YAlN2 (P4/mmm); rSCAN; E_f: -1.21 eV per atom
tetragonal Cr2 Gd1 Ge2 (#139); PBEsol; E_f: -0.32 eV per atom
normal spinel Zn2SnO4; PBEsol; E_f: -1.48 eV per atom
monoclinic ordered PdNiGe0.5Si1.5 (#6); r2SCAN+rVV10 (remark: doubtful: it includes the strain energy of another functional's geometry); E_f: -0.44 eV per atom
monoclinic S1 Sb2 Te2 (#8); LDA (remark: doubtful: it includes the strain energy of another functional's geometry); E_f: -0.10 eV per atom
L12 MnNi3; PBEsol; E_f: -0.08 eV per atom
monoclinic ordered Ga0.5Al0.5As0.5Sb0.5 (#6); PBE; E_f: -0.25 eV per atom
ferroelectric LiNbO3 (R3c), started as R3c; SevenNet-l3i5 (machine-learned potential); E_f: -2.48 eV per atom [experiment: formation enthalpy -1365.2 kJ/mol (hexagonal, 298 K)]